formula & space group & case & method & remark & result \\
\hline
rhombohedral ordered InTe$_{0.5}$Se$_{0.5}$ & R3m, No. 160 & isolated sheet, 1-layer & PBEsol+D3(BJ) & doubtful & electron affinity 4.21 eV \\
VZrHfSe$_{6}$ & - & isolated sheet & DFT (LDA) & - & density of states within about 0.4 eV of the Fermi level 0.452 states/eV per atom; spin polarisation near the Fermi level 70.52 %; largest spin moment on one atom 1.191 μB \\
monoclinic NiPtGeSi(010) slab & P2$_{1}$/m, No. 11 & 7.2 Å thick layer & DFT (PBE) & - & work function 4.71 eV \\
monoclinic MoW$_{2}$Si$_{6}$ & C2/m, No. 12 & - & DFT (PBE) & - & energy of formation -0.39 eV/atom \\